DFT results

SrPt3Si2 [#191]
functional: r²SCAN
free-carrier plasma energy averaged over all directions: 5.779 eV
ab-plane unscreened plasma frequency: 4.244 eV
Drude plasma energy ħω_p along the c axis: 8.011 eV
direction-averaged resistivity scaling figure of merit (ρ_0λ): 11.31 10⁻¹⁶ Ω m²
ρ_0λ within the basal plane: 16.13 10⁻¹⁶ Ω m²
ρ_0 × λ (∥ c): 7.078 10⁻¹⁶ Ω m²

Sc3Ir2Ga [#123]
functional: GGA-PBEsol
free-carrier plasma energy averaged over all directions: 3.311 eV
Drude plasma energy ħω_p along the c axis: 3.707 eV
direction-averaged resistivity scaling figure of merit (ρ_0λ): 20.62 10⁻¹⁶ Ω m²
ρ_0 × λ (∥ c): 18.53 10⁻¹⁶ Ω m²

L12 Pt3Mg
functional: r²SCAN
free-carrier plasma energy averaged over all directions: 6.666 eV
direction-averaged resistivity scaling figure of merit (ρ_0λ): 6.535 10⁻¹⁶ Ω m²

Y3HfO [#221]
functional: GGA-PBEsol
free-carrier plasma energy averaged over all directions: 3.419 eV
direction-averaged resistivity scaling figure of merit (ρ_0λ): 13.07 10⁻¹⁶ Ω m²
Voigt-Reuss-Hill Poisson ratio ν_VRH: 0.287
longitudinal acoustic velocity (polycrystalline average): 4.409 km s⁻¹
transverse elastic wave velocity in the polycrystal: 2.409 km s⁻¹
θ_D from the mean sound velocity: 287.3 K

WPdNi4 [F-43m]
functional: GGA-PBEsol
free-carrier plasma energy averaged over all directions: 2.478 eV
direction-averaged resistivity scaling figure of merit (ρ_0λ): 17.99 10⁻¹⁶ Ω m²
Voigt-Reuss-Hill Poisson ratio ν_VRH: 0.297
longitudinal acoustic velocity (polycrystalline average): 5.906 km s⁻¹
transverse elastic wave velocity in the polycrystal: 3.172 km s⁻¹
θ_D from the mean sound velocity: 465.0 K

Ti3InB [#221]
functional: GGA-PBEsol
free-carrier plasma energy averaged over all directions: 3.062 eV
direction-averaged resistivity scaling figure of merit (ρ_0λ): 14.79 10⁻¹⁶ Ω m²
Voigt-Reuss-Hill Poisson ratio ν_VRH: 0.204
longitudinal acoustic velocity (polycrystalline average): 6.864 km s⁻¹
transverse elastic wave velocity in the polycrystal: 4.184 km s⁻¹
θ_D from the mean sound velocity: 549.0 K

TiPtAuAg [#119]
functional: r²SCAN
free-carrier plasma energy averaged over all directions: 2.354 eV
ab-plane unscreened plasma frequency: 2.738 eV
Drude plasma energy ħω_p along the c axis: 1.277 eV
direction-averaged resistivity scaling figure of merit (ρ_0λ): 30.05 10⁻¹⁶ Ω m²
ρ_0λ within the basal plane: 23.23 10⁻¹⁶ Ω m²
ρ_0 × λ (∥ c): 72.84 10⁻¹⁶ Ω m²

BaNa2La [#123]
functional: r²SCAN
free-carrier plasma energy averaged over all directions: 2.876 eV
ab-plane unscreened plasma frequency: 3.120 eV
Drude plasma energy ħω_p along the c axis: 2.310 eV
direction-averaged resistivity scaling figure of merit (ρ_0λ): 20.32 10⁻¹⁶ Ω m²
ρ_0λ within the basal plane: 17.73 10⁻¹⁶ Ω m²
ρ_0 × λ (∥ c): 28.73 10⁻¹⁶ Ω m²

LaAuGe2 [#166]
functional: r²SCAN+rVV10
remark: doubtful
free-carrier plasma energy averaged over all directions: 3.105 eV
ab-plane unscreened plasma frequency: 3.272 eV
Drude plasma energy ħω_p along the c axis: 2.741 eV

AgGa3 [#123]
functional: r²SCAN
free-carrier plasma energy averaged over all directions: 9.572 eV
ab-plane unscreened plasma frequency: 10.45 eV
Drude plasma energy ħω_p along the c axis: 7.515 eV
direction-averaged resistivity scaling figure of merit (ρ_0λ): 7.736 10⁻¹⁶ Ω m²
ρ_0λ within the basal plane: 6.588 10⁻¹⁶ Ω m²
ρ_0 × λ (∥ c): 11.88 10⁻¹⁶ Ω m²

NiCu2Al3 [Cmmm]
functional: r²SCAN
remark: doubtful
free-carrier plasma energy averaged over all directions: 6.701 eV

ScZrRuRh [P4mm]
functional: r²SCAN+rVV10
free-carrier plasma energy averaged over all directions: 3.607 eV
ab-plane unscreened plasma frequency: 3.875 eV
direction-averaged resistivity scaling figure of merit (ρ_0λ): 20.94 10⁻¹⁶ Ω m²
ρ_0λ within the basal plane: 17.45 10⁻¹⁶ Ω m²
ρ_0 × λ (∥ c): 34.93 10⁻¹⁶ Ω m²

Al3NPSb [P3m1], on the lattice of Ga3NPSb
functional: r²SCAN
free-carrier plasma energy averaged over all directions: 2.379 eV
ab-plane unscreened plasma frequency: 2.708 eV
direction-averaged resistivity scaling figure of merit (ρ_0λ): 52.46 10⁻¹⁶ Ω m²
ρ_0λ within the basal plane: 42.29 10⁻¹⁶ Ω m²
ρ_0 × λ (∥ c): 101.1 10⁻¹⁶ Ω m²

LaZnCu4 [#216]
functional: GGA-PBEsol
free-carrier plasma energy averaged over all directions: 4.206 eV
direction-averaged resistivity scaling figure of merit (ρ_0λ): 12.49 10⁻¹⁶ Ω m²
Voigt-Reuss-Hill Poisson ratio ν_VRH: 0.373
longitudinal acoustic velocity (polycrystalline average): 4.184 km s⁻¹
transverse elastic wave velocity in the polycrystal: 1.882 km s⁻¹
θ_D from the mean sound velocity: 254.8 K

Ti3NbZn2 [#123]
functional: r²SCAN
free-carrier plasma energy averaged over all directions: 4.139 eV
ab-plane unscreened plasma frequency: 4.751 eV
Drude plasma energy ħω_p along the c axis: 2.500 eV
direction-averaged resistivity scaling figure of merit (ρ_0λ): 9.825 10⁻¹⁶ Ω m²
ρ_0λ within the basal plane: 7.511 10⁻¹⁶ Ω m²
ρ_0 × λ (∥ c): 25.59 10⁻¹⁶ Ω m²

Ba2Cu [#38]
functional: LDA
remark: doubtful: it relaxed to a cell whose proportions differ from the given one's by over 8%
free-carrier plasma energy averaged over all directions: 2.892 eV
direction-averaged resistivity scaling figure of merit (ρ_0λ): 20.56 10⁻¹⁶ Ω m²

Pd5Ga [P-62m]
functional: r²SCAN
free-carrier plasma energy averaged over all directions: 4.479 eV
ab-plane unscreened plasma frequency: 4.645 eV
Drude plasma energy ħω_p along the c axis: 4.128 eV
direction-averaged resistivity scaling figure of merit (ρ_0λ): 11.57 10⁻¹⁶ Ω m²
ρ_0λ within the basal plane: 10.03 10⁻¹⁶ Ω m²
ρ_0 × λ (∥ c): 16.71 10⁻¹⁶ Ω m²

Ba4ZnAl [#123]
functional: r²SCAN
free-carrier plasma energy averaged over all directions: 2.849 eV
ab-plane unscreened plasma frequency: 3.273 eV
Drude plasma energy ħω_p along the c axis: 1.714 eV
direction-averaged resistivity scaling figure of merit (ρ_0λ): 27.94 10⁻¹⁶ Ω m²
ρ_0λ within the basal plane: 21.46 10⁻¹⁶ Ω m²
ρ_0 × λ (∥ c): 70.41 10⁻¹⁶ Ω m²

HfZrPd2 [Pmmm]
functional: r²SCAN
remark: doubtful
free-carrier plasma energy averaged over all directions: 5.363 eV

TiMoGe [Pmm2]
functional: r²SCAN
remark: doubtful
free-carrier plasma energy averaged over all directions: 1.796 eV

Au2AgCu2Sn [#115]
functional: GGA-PBEsol
free-carrier plasma energy averaged over all directions: 5.824 eV
ab-plane unscreened plasma frequency: 5.805 eV
Drude plasma energy ħω_p along the c axis: 5.860 eV
direction-averaged resistivity scaling figure of merit (ρ_0λ): 13.08 10⁻¹⁶ Ω m²
ρ_0λ within the basal plane: 12.79 10⁻¹⁶ Ω m²
ρ_0 × λ (∥ c): 13.70 10⁻¹⁶ Ω m²

Mg2Pt [#140]
functional: r²SCAN
free-carrier plasma energy averaged over all directions: 4.420 eV
ab-plane unscreened plasma frequency: 4.788 eV
Drude plasma energy ħω_p along the c axis: 3.574 eV
direction-averaged resistivity scaling figure of merit (ρ_0λ): 19.68 10⁻¹⁶ Ω m²
ρ_0λ within the basal plane: 16.92 10⁻¹⁶ Ω m²
ρ_0 × λ (∥ c): 29.23 10⁻¹⁶ Ω m²

BaRuIn3 [#221]
functional: GGA-PBEsol
free-carrier plasma energy averaged over all directions: 2.922 eV
direction-averaged resistivity scaling figure of merit (ρ_0λ): 22.38 10⁻¹⁶ Ω m²
Voigt-Reuss-Hill Poisson ratio ν_VRH: 0.293
longitudinal acoustic velocity (polycrystalline average): 3.971 km s⁻¹
transverse elastic wave velocity in the polycrystal: 2.147 km s⁻¹
θ_D from the mean sound velocity: 237.2 K

ScPtSn [#186]
functional: r²SCAN
free-carrier plasma energy averaged over all directions: 4.314 eV
ab-plane unscreened plasma frequency: 4.165 eV
Drude plasma energy ħω_p along the c axis: 4.599 eV
direction-averaged resistivity scaling figure of merit (ρ_0λ): 13.60 10⁻¹⁶ Ω m²
ρ_0λ within the basal plane: 14.81 10⁻¹⁶ Ω m²
ρ_0 × λ (∥ c): 11.70 10⁻¹⁶ Ω m²